At the HSE06 (partly with r2SCAN force constants) + T-matrix and Boltzmann transport level, O on C's site in 3C-SiC (F-43m) (charge +2, no free-carrier scattering, 1e20 defects/cm³) (remark: the same calculation in r2SCAN missed its lab check on dopants that give free carriers; the defect's scattering is probably a little low; may not be converged in the phonon mesh) shows a κ_ph at T = 200 K of 457 W/(m K), a κ_ph at T = 400 K of 232 W/(m K) and a κ_ph at T = 600 K of 160 W/(m K).